Simulation summary

According to optB88-vdW//r2SCAN+rVV10, the reaction C6H4N3* + H2O → benzotriazole + OH* at a full inhibitor layer of benzotriazole (bound by benzotriazole + OH* → C6H4N3* + H2O; 4.2 per nm²) on a-HfO2 (6.7 OH/nm²) (surface cell area 1.19 nm²) (remark: r2SCAN+rVV10 missed its lab check on layers' densities and losses; one patch of a glass that a learned potential made) has an activation barrier (from the adsorbed state) of 0.26 eV, a transition-state energy (relative to the separated reactants) of -0.73 eV, a reaction energy (from the separated reactants to the adsorbed products) of -0.79 eV, a reaction energy (from the separated reactants to the separated products) of 0.34 eV and a desorption energy of the gaseous product of 1.13 eV.
At the transition-state theory on rev-vdW-DF2//r2SCAN+rVV10 level, the reaction [C8H17O3P]H* + Ru(EtCp)2 → [C8H17O3P]Ru(EtCp)* + EtCpH (Ru(EtCp)2 = bis(ethylcyclopentadienyl)ruthenium) at a full inhibitor layer of octylphosphonic acid (bound by OctPO3H2 → PC8H18O3* + ½ H2; 5.0 per nm²), less one molecule per cell, on bare TiN(100) (1.78 nm² cell, gas at 10 Pa) (remark: not checked against measurements; a lower path may exist; from a constrained structure, not a true saddle; its electronic state is in doubt; with estimated vibrations) shows a log10 of the rate constant of the reaction from the adsorbed state in s⁻¹ (250 °C) of -61.3.